compound  case  method  remark  result
AlF₃ + CH₃ → AlF₂ + CH₃F (abstraction, gas phase)  -  PBE0-D3(BJ)//ωB97X-D3(BJ)  -  ΔH of reaction at 298 K 166.2 kJ mol⁻¹
Cl_O in amorphous In-Zn oxide (In:Zn = 5:1)  charge -1, as a chloride ion, with two electrons trapped near it, with Cl bonded to Zn at 2.31 Å, In at 2.66 Å, In at 2.88 Å, In at 2.90 Å, In at 2.96 Å  r2SCAN meta-GGA  a learned potential made the glass; in a larger cell the conduction band may take its electrons  harmonic wavenumber of the highest localised defect vibration (host immobilised) 271 cm-1; atoms-in-molecules (AIM) charge on that chlorine atom -0.69 e